Calculated properties

Formula, Space group, Case, Theory, Remark, Result
chalcopyrite Ga0.5Al0.5N, -, -, r2SCAN, -, NN Al–N separation 1.89 Å; NN Ga–N separation 1.95 Å
bixbyite In2O3, -, "interstitial lanthanum diffusion, q=+3", RPA+ on HSE06's orbitals, this method missed its lab check, 3D migration barrier 2.33 eV
Al7BN8, Cm, As_i defect, r2SCAN with HSE06 band edges, -, unpaired-spin count for q = +5 0.00; unpaired-spin count for q = +3 0.00; unpaired-spin count for q = +2 1; unpaired-spin count for q = +1 0.00; unpaired-spin count for q = 0 1; unpaired-spin count for q = -1 0.00
Pt3Hf2, I4/mmm, "(110)-oriented surface, terminated by Pt3Hf2 over Pt3Hf2", r2SCAN, -, workfunction 4.32 eV
Ba2NH, R-3m, Y_Ba defect, r2SCAN with HSE06 band edges, further charges may be stable, donor ionization energy (+1/0) 0.00 eV
tetragonal Ta5Si3, -, dilute Ga dopant, r2SCAN, it replaces Si, solution energy E_sol at solute saturation -0.09 eV; solute misfit volume 2.3 Å³ per solute atom
alpha-TaBiO4, -, "Bi_i defect, in the growth that favours it most", r2SCAN with HSE06 band edges, further charges may be stable, formation energy (EF = Eg/2) 2.25 eV
Cd3TeS2, Fdd2, "N on S's site, site 8a at 0 0 0.64", r2SCAN+rVV10 with HSE06 band edges, further charges may be stable, unpaired-spin count for q = 0 1; unpaired-spin count for q = -1 0.00